DFT results

* beta-RbCuC₂: r²SCAN ΔEf 0.2 eV atom⁻¹
* ZrGeP [P4/nmm]: r²SCAN average volume per atom 18 Å^3/atom
* CsTa₃O₆(SeO₃)₂ [P3̄m1]: PET-MAD corrected by r2SCAN, by heating in classical dynamics onset temperature of the first change in average crystal symmetry in MD heating runs using a DFT-corrected machine-learning potential 112 K
* Pa₂Au₂In [P4/mbm], NM calculation: r²SCAN calculated Eg 0.0 eV